DFT results

Calculations on Tl2MgSc4S8 (space group #10) with HSE06 with spin-orbit coupling yield a minimum direct gap minus fundamental gap from HSE06 with spin-orbit coupling of 0.08 eV and a HSE06 band gap reduction due to spin-orbit coupling of 0.13 eV. Calculations on bismuth zinc titanate (space group #99) with HSE06 with spin-orbit coupling yield a minimum direct gap minus fundamental gap from HSE06 with spin-orbit coupling of 1.01 eV and a HSE06 band gap reduction due to spin-orbit coupling of 0.20 eV. With HSE06 with spin-orbit coupling, we obtain for Hf2Nb2O9 (space group Ima2) a minimum direct gap minus fundamental gap from HSE06 with spin-orbit coupling of 0.02 eV and a HSE06 band gap reduction due to spin-orbit coupling of 0.02 eV. Calculations on TlAlSi2Te6 (space group #1) with HSE06 with spin-orbit coupling yield a minimum direct gap minus fundamental gap from HSE06 with spin-orbit coupling of 0.35 eV and a HSE06 band gap reduction due to spin-orbit coupling of 0.20 eV. Calculations on defect chalcopyrite zinc indium selenide with HSE06 with spin-orbit coupling yield a minimum direct gap minus fundamental gap from HSE06 with spin-orbit coupling of 0.00 eV and a HSE06 band gap reduction due to spin-orbit coupling of 0.14 eV. Calculations on Li3Y2As2P (space group R3m) with HSE06 with spin-orbit coupling yield a minimum direct gap minus fundamental gap from HSE06 with spin-orbit coupling of 1.18 eV and a HSE06 band gap reduction due to spin-orbit coupling of 0.05 eV. With HSE06 with spin-orbit coupling, we obtain for K2PoO3 (space group #173) a minimum direct gap minus fundamental gap from HSE06 with spin-orbit coupling of 0.22 eV and a HSE06 band gap reduction due to spin-orbit coupling of 0.42 eV. Calculations on Cs3LiAg2Bi2 (space group C2/m) with HSE06 with spin-orbit coupling yield a minimum direct gap minus fundamental gap from HSE06 with spin-orbit coupling of 0.35 eV and a HSE06 band gap reduction due to spin-orbit coupling of 0.23 eV.